| Compound | Symmetry | Case | Theory | Remark | Result |
|---|---|---|---|---|---|
| aqueous [Sb(H3SiO4)(OH)2(H2O)] | - | seesaw, singlet, ligand bound by 1 O, protonated at O ×3; ligand, in any protonation state: silicate | B3LYP-D4/C-PCM with 12 explicit outer waters | - | d_av(Sb–O_ligand) 2.090 Å; Sb–O(H) bond length (avg.) 2.034 Å; mean antimony–oxygen distance for inner-sphere water ligands 2.597 Å; number of solute–H···OH₂ hydrogen bonds to the outer waters 5; number of H-bonds accepted from outer-shell waters 6 |
| bare m-HfO2(-111) surface | - | ordered monolayer of the carboxylic acid C5H10O2 (R-COOH → RCOO* + H*, R = butyl, H* on a surface anion), molecules packed at 4.58 per nm², 2 to a cell | r2SCAN+rVV10 on rev-vdW-DF2 geometries | this kind of calculation missed its lab check; such changes were mostly too negative | WF shift vs. uncoated substrate (flat-band vacuum-level step) -1.54 eV |
| Co(CO)3(NO) on the bare rhodium (111) surface | - | adsorbed without dissociation, 1.01/nm² | r2SCAN+rVV10 | this method missed its lab check; at best metastable, as a reacted form is lower in r2SCAN+rVV10 | adsorption energy, negative when adsorption is favourable -3.66 eV |
| the reaction SiCl2CH3* → SiClCH3* + Cl* on Si-terminated PtSi(011) (axes b < a < c) | - | - | r2SCAN+rVV10//rev-vdW-DF2 | the same calculation in rev-vdW-DF2 missed its lab check | transition-state energy relative to the adsorbed reactant 0.50 eV |
| bare Cu(111) | - | one impact of a neutral 75 eV Ar atom, incident along the normal, aimed at a point 0.1 Å from the highest Cu atom, on a line that passes 0.10 Å from Cu at the top and 1.36 Å from Cu 2.1 Å below the top, slab at 0 K | r2SCAN molecular dynamics | not checked against measurements; the pseudopotentials make the closest collision's repulsion too high; a longer run might end differently; one trajectory, not a mean | number of the slab's bonds left broken (between the atoms that remain, after relaxing) 31; number of new bonds in the slab (between the atoms that remain, after relaxing) 26 |
| a parallel bilayer of MoSe2 in AbA BcB stacking | - | under a vertical pressure of 8 GPa, sites lettered from the bottom, anions in capitals | optB86b-vdW | not checked against measurements | electrostatic potential step Δφ across the slab (vacuum above minus below) -123.7 mV; in-plane rigid-layer mode frequency 34.1 cm-1; layer-breathing mode (LBM) frequency for rigid layers 59.4 cm-1; ΔE_VB at K (two highest valence bands) 147 meV; atom-averaged electrostatic potential of the upper layer minus that of the lower layer -117.3 mV |
| CHC-covered Si-terminated CoSi2(111) | - | surface cell area 1.12 nm² | optB88-vdW//rev-vdW-DF2 | not checked against measurements; the surface itself rearranges; lies above a mixture of thinner and denser layers in rev-vdW-DF2 | mean energy of formation per adsorbate from CH4(g) and H2(g) at 10.8 per nm² 3.77 eV |
| amorphous In2O3 | - | In atom (bonded to 6 O; 3.81 Å from the defect) at an O vacancy holding one H (charge -1; as H on metal; the missing O was bonded to 3 In; nearest metals In at 2.1 Å, In at 2.4 Å, In at 2.5 Å, In at 3.2 Å and In at 3.6 Å) | r2SCAN | such values missed their lab check, which had only other elements; a learned potential made the glass; it may ionize in a larger cell; metals trap two of the electrons, and in HSE06 such forms are almost never as stable as charge +1; includes a lasting rearrangement of the glass; the sign means little, as η is near 1 | ¹¹⁵In C_Q -65 MHz; quadrupole asymmetry parameter η 0.90 |
| CH4 on Ni(111) | - | - | optB88-vdW//rev-vdW-DF2 | the same calculation in rev-vdW-DF2 missed its lab check | surface binding energy of the adsorbate, E_b (negative if bound) -0.17 eV |
| the aqueous oxidation of the Si-H bond of Si(SiH3)2F-H (a cluster model of silicon) by H2O2 | - | 3 further explicit waters, etchant at 1 mol/L, multistep oxidation | ωB97M-V/SMD//B3LYP-D4 | this method missed its lab check | electronic energy of the reactant complex relative to the isolated reactants -32.2 kJ mol⁻¹; ΔE_elec of TS1 (Si–O formation, H transfer) vs. separated reactants -7.7 kJ mol⁻¹; electronic energy ΔE of the addition intermediate referenced to the free reactants -8.2 kJ mol⁻¹; electronic energy of the second transition state relative to the separated reactants (H-O forms, Si-H breaks and O-O breaks) 57.9 kJ/mol; electronic energy of the post-reaction complex with respect to the separated reactants -478.1 kJ mol⁻¹ |
| (101) surface of α-cristobalite SiO2 with a single-silanol density of 4.9 nm⁻² | - | C atom (in a molecule with no bond to the surface; bonded to H and 2 C; one of 5 alike) of intact adsorbed PhSH, surface concentration Γ = 0.61 nm⁻² | r2SCAN+rVV10 | - | r(C-H) 1.08 Å; min. C-C bond distance 1.39 Å; d_max(C–C) 1.40 Å; height above the topmost non-hydrogen atom of the adsorbate-free surface 1.4 Å |
| gaseous Te(NMe2)2 | - | name: bis(dimethylamido)tellurium | ωB97X-D3(BJ) | - | ZPE 4.488 eV |
| scission by aqueous OH⁻ of the Ge–N bond in a Ge(OH)3-NHGe(OH)3 cluster modeling the oxidized surface of germanium nitride | - | 3 additional explicit water molecules, 1 M etchant, associative mechanism | PBE0-D3(BJ)/SMD//B3LYP-D4 | this method missed its lab check | G(reactant complex) − G(separated reactants) at 25 °C -17.6 kJ mol⁻¹; Gibbs free energy of the first transition state (Ge-O bond formation and H transfer) relative to the separated reactants at 25 °C 5.8 kJ mol⁻¹; relative Gibbs energy of intermediate 1 (adduct, 25 °C, separated reactants = 0) -12.7 kJ mol⁻¹; Gibbs free energy of the second transition state (H transfer) relative to the separated reactants at 25 °C 6.7 kJ mol⁻¹; free energy of intermediate 2 (an adduct) with respect to the isolated reactants at 25 °C -15.8 kJ mol⁻¹; ΔG(TS3, H transfer) vs. separated reactants at 25 °C -6.6 kJ mol⁻¹ |
| CrB-type calcium monosilicide | - | J ∥ [10-1] on (101), single crystal, Fuchs-Sondheimer-type diffuse surfaces with p = 0 | r2SCAN + a Boltzmann size-effect model | not checked against measurements; its bulk resistivity comes from a calculation that missed its lab check | ρ_film (5 nm, 295 K) 66.3 μΩ cm; ρ_film (10 nm, 295 K) 50.0 μΩ cm; ρ_film (20 nm, 295 K) 41.2 μΩ cm |
| an intermediate of the gas-phase ligand exchange Nb(CH3)3Cl2 + AlH3 → NbH(CH3)3Cl + AlH2Cl | - | singlet, with both the old and the new bonds | r2SCAN-D4//ωB97X-D3(BJ) | not checked against measurements | enthalpy minus the summed enthalpies of the isolated reactants, all at 298 K -104.9 kJ mol⁻¹ |
| α-Al2O3 | R-3c | C on Al's site next to a vacancy of O, charge 0, spin 1/2, about C1 symmetry, nucleus: O with 1 C at 1.47 Å and 3 Al at 1.90 to 2.21 Å, 1.47 Å from the atom with the most spin | HSE06 | this charge is never the stable one | integrated p spin density inside the atomic PAW sphere 0.025 electrons |